Calculated properties

a gas-phase intermediate on the protolysis route from Pt(OH)F₅ + H₂O to Pt(OH)₂F₄ + HF (triplet, whose only reacting bonds are the old Pt-F and the new H-F) was studied in PW6B95-D3(BJ)//ωB97X-D3(BJ) (remark: not checked against measurements; strong spin-orbit coupling is left out), where its H(298 K) − ΣH(free reactants, 298 K) equals 27.4 kJ/mol.

the product-side complex on the gas-phase ligand-exchange pathway from GeCl₂(CH₃)₂ + Al(CH₃)₃ to GeCl(CH₃)₃ + Al(CH₃)₂Cl (singlet) was studied in r²SCAN-D4//ωB97X-D3(BJ) (remark: not checked against measurements), where its H(298 K) − ΣH(free reactants, 298 K) equals -140.1 kJ/mol.

Within r²SCAN-D4//ωB97X-D3(BJ), the product complex of the gas-phase reaction Hf(N(CH3)2)4 + C6H5OH → Hf(OC6H5)(N(CH3)2)3 + HN(CH3)2 (singlet; second reactant: a molecular model of a phenolic hydroxyl; surface modeled: an oxidised carbon mask, or a resist) (remark: not checked against measurements) is found to have a H(298 K) − ΣH(free reactants, 298 K) of -151.1 kJ/mol.

Within r²SCAN-D4//ωB97X-D3(BJ), the gas-phase adduct of RhCl₃ with SiHCl₃ preceding the silylation step that forms Rh(SiCl₃)Cl₂ and HCl (singlet) (remark: not checked against measurements; a ground state's spin is unsure) is found to have a H(298 K) − ΣH(free reactants, 298 K) of -76.2 kJ/mol.

Within PW6B95-D3(BJ)//ωB97X-D3(BJ), the reactant complex of the gas-phase ligand exchange Rh(CH2CHCH2)3 + Al(N(CH3)2)3 → Rh(CH2CHCH2)2(N(CH3)2) + Al(CH2CHCH2)(N(CH3)2)2 (singlet) (remark: not checked against measurements) is found to have a H(298 K) − ΣH(free reactants, 298 K) of -35.3 kJ/mol.

Within r²SCAN-D4//ωB97X-D3(BJ), the product-side complex in the gas-phase protolytic ligand exchange TaHF₄ + H₂ → TaH₂F₃ + HF (singlet) (remark: not checked against measurements) is found to have a H(298 K) − ΣH(free reactants, 298 K) of 155.9 kJ/mol.

the reactant complex of the gas-phase abstraction Rh(EtCp)(chd) + CH3 → Rh(cyclo[CH2CHCHCHCHCH])(EtCp) + CH4 (doublet; chd: 1,3-cyclohexadiene) was studied in PW6B95-D3(BJ)//ωB97X-D3(BJ) (remark: not checked against measurements), where its H(298 K) − ΣH(free reactants, 298 K) equals -2.6 kJ/mol.

Within PW6B95-D3(BJ)//ωB97X-D3(BJ), the reactant complex of the gas-phase abstraction Rh(EtCp)(chd) + Br → Rh(cyclo[CH2CHCHCHCHCH])(EtCp) + HBr (doublet; chd: 1,3-cyclohexadiene) (remark: not checked against measurements) is found to have a H(298 K) − ΣH(free reactants, 298 K) of -133.6 kJ/mol.